## Sc<sub>2</sub>Te<sub>3</sub> (P2<sub>1</sub>/m, No. 11)
HSE06 + spin-orbit coupling results
undoped Seebeck coefficient (third, 300 K): 680 μV/K
undoped Seebeck coefficient (third, 600 K): 467 μV/K
undoped Seebeck coefficient (third, 900 K): 368 μV/K

## monoclinic BaBiO3 (C2/m)
r2SCAN + spin-orbit coupling results
remark: The undoped crystal's own electrons and holes change the coefficient by 10 μV/K or more up to 10¹⁸ per cm³ at 300 K, up to 10²⁰ at 600 K and up to 10²⁰ at 900 K, and the second set's often at heavier doping and lower temperature too. Those values, of which some even have their sign reversed, hang on the gap, and on giving electrons and holes the same relaxation time. r2SCAN usually makes a gap too narrow. HSE06 gives these bands a gap of 0.59 eV
undoped Seebeck coefficient (300 K): -118 μV/K
undoped Seebeck coefficient (600 K): -66 μV/K
undoped Seebeck coefficient (900 K): -58 μV/K

## ReTe<sub>2</sub> (P-1, No. 2)
r2SCAN + spin-orbit coupling results
remark: The undoped crystal's own electrons and holes change the coefficient by 10 μV/K or more up to 10¹⁹ per cm³ at 600 K and up to 10²⁰ at 900 K, and the second set's often at heavier doping and lower temperature too. Those values hang on the gap, and on giving electrons and holes the same relaxation time. r2SCAN usually makes a gap too narrow. HSE06 gives these bands a gap of 0.81 eV
undoped Seebeck coefficient (300 K): 196 μV/K
undoped Seebeck coefficient (600 K): 138 μV/K
undoped Seebeck coefficient (900 K): 123 μV/K

## As<sub>2</sub>Ge<sub>2</sub>Te<sub>5</sub> (P-3m1, No. 164)
HSE06 + spin-orbit coupling results
undoped Seebeck coefficient (a, 300 K): -117 μV/K
undoped Seebeck coefficient (a, 600 K): -73 μV/K
undoped Seebeck coefficient (a, 900 K): -72 μV/K
undoped Seebeck coefficient (c, 300 K): 529 μV/K
undoped Seebeck coefficient (c, 600 K): 248 μV/K
undoped Seebeck coefficient (c, 900 K): 109 μV/K